* gas-phase reaction SeHPh → SeH + Ph: PBE0-D3(BJ) R(Se-C_LG) in the reactant, LG = leaving group 1.904 angstrom, Σ(Wiberg-Mayer bond orders) to the leaving ligand 1.04, relaxed force constant of the bond that breaks 291 N/m, Bader charge of the leaving ligand in the reactant -0.15 e, non-ZPE-corrected dissociation energy to fragments in their unrelaxed geometries 338 kJ mol⁻¹